Simulation summary

Mg dopant on the Al sublattice at the (10-10)-plane 180° domain wall in wurtzite AlN (IDB* zigzag wall, q = -1, 185 Å² of wall per defect, wall kept planar as it moves) was studied in PBEsol on r2SCAN+rVV10 geometries (remark: not checked against measurements; uncorrected for its images' field, which can attract the wall), where its barrier for the wall to step through the defect (easier direction) equals 5.265 eV, its barrier for the wall to step through the defect (harder direction) equals 5.463 eV, its highest overall climb for the wall to pass the defect (easier direction) equals 5.680 eV and its highest overall climb for the wall to pass the defect (harder direction) equals 5.680 eV.
Si substituting for Hf at the 180° domain wall on (010) in ferroelectric orthorhombic (Pca2_1) Hf0.5Zr0.5O2 (with the tetragonal pattern kept and the polar layers in register, cations ordered in planes that alternate along c, at -2% biaxial strain across the polar axis, charge 0, defect at (0, 0, 0) of the non-polar parent's cell, one defect per 53 Å² of wall, wall moving with oxygen staying in its cation tetrahedron) was studied in HSE06 on r2SCAN+rVV10 geometries (remark: not checked against measurements; the wall slides freely from some places; corrected for a drift in the clean cell's energy), where its barrier for the wall to step through the defect (easier direction) equals 0.133 eV, its barrier for the wall to step through the defect (harder direction) equals 0.536 eV, its highest overall climb for the wall to pass the defect (easier direction) equals 0.887 eV and its highest overall climb for the wall to pass the defect (harder direction) equals 0.892 eV.
La substituting for Hf at the 180° domain wall on (010) in ferroelectric orthorhombic (Pca2_1) Hf0.5Zr0.5O2 (with the tetragonal pattern kept and the polar layers in register, cations ordered in planes that alternate along c, at +1% biaxial strain across the polar axis, charge -1, defect at (0, 0, 0) of the non-polar parent's cell, one defect per 53 Å² of wall, wall moving with oxygen staying in its cation tetrahedron) was studied in HSE06 on r2SCAN+rVV10 geometries (remark: not checked against measurements; uncorrected for its images' field, which can attract the wall), where its barrier for the wall to step through the defect (easier direction) equals 0.109 eV, its barrier for the wall to step through the defect (harder direction) equals 0.245 eV, its highest overall climb for the wall to pass the defect (easier direction) equals 0.347 eV and its highest overall climb for the wall to pass the defect (harder direction) equals 0.359 eV.
Hf in place of Zr at the 180° domain wall on (100) in polar orthorhombic (Pca21) Hf0.5Zr0.5O2 (with the tetragonal pattern reversed and the polar layers in register, cations ordered in planes that alternate along c, charge 0, defect at (0.5, 0, 0.5) of the non-polar parent's cell, one defect per 51 Å² of wall, wall moving with oxygen crossing the cation plane) was studied in PBEsol on r2SCAN+rVV10 geometries (remark: not checked against measurements), where its barrier for the wall to step through the defect (easier direction) equals 0.105 eV, its barrier for the wall to step through the defect (harder direction) equals 0.124 eV, its highest overall climb for the wall to pass the defect (easier direction) equals 0.133 eV, its highest overall climb for the wall to pass the defect (harder direction) equals 0.137 eV and its barrier for the same area of wall without the defect equals 0.116 eV.
Within r2SCAN+rVV10, H substituting for O at the 180° domain wall on (010) in ferroelectric orthorhombic (Pca2_1) Hf0.5Zr0.5O2 (wall: locally Pbca with tetragonal pattern reversed and polar layers in register, cation order: alternating planes along c, charge: +1, defect position: (0.25, 0.75, 0.25) in nonpolar parent cell, site: O (CN 3), wall area per defect: 53 Å², wall motion: O crosses cation plane) (remark: not checked against measurements; uncorrected for its images' field, which can attract the wall) is found to have a barrier for the wall to step through the defect (easier direction) of 0.710 eV, a barrier for the wall to step through the defect (harder direction) of 0.803 eV, a highest overall climb for the wall to pass the defect (easier direction) of 0.879 eV and a highest overall climb for the wall to pass the defect (harder direction) of 0.882 eV.
Within LDA on r2SCAN+rVV10 geometries, Yb in place of Ga at the 180° domain wall on (10-10) in wurtzite GaN (the zigzag inversion boundary IDB*, charge 0, one defect per 99 Å² of wall, wall moving held flat) (remark: not checked against measurements) is found to have a barrier for the wall to step through the defect (easier direction) of 3.334 eV, a barrier for the wall to step through the defect (harder direction) of 3.518 eV, a highest overall climb for the wall to pass the defect (easier direction) of 3.582 eV, a highest overall climb for the wall to pass the defect (harder direction) of 3.601 eV and a barrier for the same area of wall without the defect of 3.459 eV.
gadolinium replacing hafnium paired with a vacancy of oxygen at the 180-degree domain wall on (010) in polar orthorhombic (Pca21) HfO2 (opposite sign of tetragonal distortion in the two domains, no polar-layer offset, local Pbca structure, defect of charge +1 at fractional coordinates (0, 0, 0) and (0.25, -0.25, -0.25) of the paraelectric parent, 3-coordinated oxygen site, wall area 53 Å² per defect, oxygen crosses the cation plane as the wall moves) was studied in LDA on r2SCAN+rVV10 geometries (remark: not checked against measurements; the defect partly reverses its neighbours; the defect changes its form as the wall passes; a layer can be half reversed, so the wall's places are only nominal; the defect's form is only metastable; a lower path may be missing; uncorrected for its images' field, which can attract the wall), where its barrier for the wall to step through the defect (easier direction) equals 0.978 eV, its barrier for the wall to step through the defect (harder direction) equals 1.271 eV, its highest overall climb for the wall to pass the defect (easier direction) equals 1.304 eV and its highest overall climb for the wall to pass the defect (harder direction) equals 1.541 eV.
Within LDA on r2SCAN+rVV10 geometries, Al dopant on the Ga sublattice at the (21-30)-plane 180° domain wall in wurtzite GaN (array of kinks spaced 2.5 cells apart on an IDB*, wall moves as the kinks move, defect of charge 0, wall area 87 Å²/defect) (remark: not checked against measurements) is found to have a barrier for the wall to step through the defect (easier direction) of 1.245 eV, a barrier for the wall to step through the defect (harder direction) of 1.245 eV, a highest overall climb for the wall to pass the defect (easier direction) of 1.245 eV, a highest overall climb for the wall to pass the defect (harder direction) of 1.245 eV and a barrier for the same area of wall without the defect of 1.146 eV.
As dopant on the N sublattice at the (21-30)-plane 180° domain wall in wurtzite AlN (array of kinks spaced 2.5 cells apart on an IDB*, wall moves as the kinks move, defect of charge 0, wall area 82 Å²/defect) was studied in r2SCAN on r2SCAN+rVV10 geometries (remark: not checked against measurements), where its barrier for the wall to step through the defect (easier direction) equals 0.807 eV, its barrier for the wall to step through the defect (harder direction) equals 0.826 eV, its highest overall climb for the wall to pass the defect (easier direction) equals 1.255 eV, its highest overall climb for the wall to pass the defect (harder direction) equals 1.303 eV and its barrier for the same area of wall without the defect equals 1.027 eV.
an O vacancy at the 180° domain wall on (010) in polar orthorhombic (Pca2₁) HfO2 (tetragonal order retained and polar layers in registry across the DW, defect charge 0, site (0.25, 0.75, 0.25) of the nonpolar reference cell, O site coordination 3, 1 defect/53 Å² of DW, DW propagation by intra-tetrahedral O displacement) was studied in HSE06 on r2SCAN+rVV10 geometries (remark: not checked against measurements), where its barrier for the wall to step through the defect (easier direction) equals 0.123 eV, its barrier for the wall to step through the defect (harder direction) equals 0.123 eV, its highest overall climb for the wall to pass the defect (easier direction) equals 0.328 eV, its highest overall climb for the wall to pass the defect (harder direction) equals 0.329 eV and its barrier for the same area of wall without the defect equals 0.254 eV.
C dopant on the N sublattice at the (10-10)-plane 180° domain wall in wurtzite AlN (zigzag inversion domain boundary IDB*, -2% biaxial strain in the basal plane, charge state -1, one defect per 92 Å² of wall area, wall kept planar as it moves) was studied in HSE06 on r2SCAN+rVV10 geometries (remark: not checked against measurements; uncorrected for its images' field, which can attract the wall), where its barrier for the wall to step through the defect (easier direction) equals 3.533 eV, its barrier for the wall to step through the defect (harder direction) equals 3.703 eV, its highest overall climb for the wall to pass the defect (easier direction) equals 3.842 eV and its highest overall climb for the wall to pass the defect (harder direction) equals 3.859 eV.
substitutional La_Ba at the 180° domain boundary on (100) in tetragonal BaTiO3 (biaxially clamped to SrTiO3 along a and b, defect charge state +1, located at (0, 0, 0) of the paraelectric parent cell, periodic wall area 65 Å² per defect, wall moved without bending) was studied in LDA on r2SCAN+rVV10 geometries (remark: not checked against measurements; the defect partly reverses its neighbours; uncorrected for its images' field, which can attract the wall; may not be converged with the cell's length), where its barrier for the wall to step through the defect (easier direction) equals 0.247 eV, its barrier for the wall to step through the defect (harder direction) equals 0.369 eV, its highest overall climb for the wall to pass the defect (easier direction) equals 0.369 eV and its highest overall climb for the wall to pass the defect (harder direction) equals 0.370 eV.